{"formula": "rhombohedral LaAlO3", "sg": "R-3c, No. 167", "case": "yttrium on the lanthanum site", "xc": "r²SCAN with HSE06 band edges", "only thermodynamically stable charge state [e]": 0.00}
{"formula": "ZnTe", "sg": "F-43m", "case": "interstitial Ar", "xc": "r²SCAN+rVV10 with HSE06 band edges", "remark": "a lower state may be missing", "only thermodynamically stable charge state [e]": 0.00}
{"formula": "rhombohedral Bi2Te3", "case": "erbium on the bismuth site", "xc": "r²SCAN+rVV10 with HSE06 band edges", "remark": "this method missed its lab check", "only thermodynamically stable charge state [e]": 0.00}
{"formula": "cadmoselite (CdSe)", "case": "argon in an interstitial position", "xc": "r²SCAN+rVV10 with HSE06 band edges", "remark": "a lower state may be missing", "only thermodynamically stable charge state [e]": 0.00}
{"formula": "zinc-blende InSb", "sg": "F-43m", "case": "interstitial Ar", "xc": "r²SCAN+rVV10 with HSE06 band edges", "remark": "a lower state may be missing; this method missed its lab check", "only thermodynamically stable charge state [e]": 0.00}